Simulation summary

Sr₂Cu₃O₅ [Immm] | r2SCAN shifted to the HSE06 gap | static refractive index n(0): 2.47 | electronic dielectric constant: 6.09 | refractive index at a wavelength of 589 nm: 2.76 | long-wavelength birefringence: 0.816 | Δn at 589 nm: 1.149 | direct absorption onset at α = 1 μm⁻¹: 2.95 eV
Rb₃TiOF₅ [I4mm] | r2SCAN shifted to the HSE06 gap | static refractive index n(0): 1.51 | electronic dielectric constant: 2.28 | refractive index at a wavelength of 589 nm: 1.52 | long-wavelength birefringence: 0.104 | Δn at 589 nm: 0.113 | Abbe number Vd: 59
K₂NaZn₂H₅C₄O₁₄ [P2₁/c] | r2SCAN+rVV10 shifted to the HSE06 gap | static refractive index n(0): 1.59 | electronic dielectric constant: 2.53 | refractive index at a wavelength of 589 nm: 1.60 | long-wavelength birefringence: 0.122 | Δn at 589 nm: 0.128 | Abbe number Vd: 70
Rb₂SeS [Cmcm] | r2SCAN+rVV10 shifted to the HSE06 gap | static refractive index n(0): 1.88 | electronic dielectric constant: 3.54 | refractive index at a wavelength of 589 nm: 1.97 | long-wavelength birefringence: 0.254 | Δn at 589 nm: 0.303 | direct absorption onset at α = 1 μm⁻¹: 2.47 eV
CsZn2(BO3)F2 [R32] | r2SCAN shifted to the HSE06 gap | static refractive index n(0): 1.51 | electronic dielectric constant: 2.27 | refractive index at a wavelength of 589 nm: 1.52 | long-wavelength birefringence: 0.038 | Δn at 589 nm: 0.040 | Abbe number Vd: 66
Rb₄OIBr [Cmcm] | r2SCAN+rVV10 shifted to the HSE06 gap | static refractive index n(0): 1.66 | electronic dielectric constant: 2.76 | refractive index at a wavelength of 589 nm: 1.71 | long-wavelength birefringence: 0.030 | Δn at 589 nm: 0.053 | direct absorption onset at α = 1 μm⁻¹: 2.48 eV
CsNaV₂Cl₈ [R-3] | r2SCAN+U+rVV10 shifted to the HSE06 gap | static refractive index n(0): 1.72 | electronic dielectric constant: 2.96 | refractive index at a wavelength of 589 nm: 1.76 | long-wavelength birefringence: 0.009 | Δn at 589 nm: 0.010 | Abbe number Vd: 26
C10H10Cl5FeN2 [Ama2] | r2SCAN+rVV10 shifted to the HSE06 gap | static refractive index n(0): 1.87 | electronic dielectric constant: 3.50 | refractive index at a wavelength of 589 nm: 1.95 | long-wavelength birefringence: 0.202 | Δn at 589 nm: 0.240 | Abbe number Vd: 13